crystal & space group & system & functional & computed band gap Eg [eV] \\
\hline
Sc2CoAs & Amm2, #38 & +2.4% biaxial strain in the (010) plane & r2SCAN & 0.00 \\
Ag9Al5Zn & R3, #146 & - & BLYP & 0.00 \\
Ta6CoC3S6 & C2/m, #12 & - & HSE06 & 0.00 \\
PbGe2SeTe2 & I4/mmm & - & HISS & 0.87 \\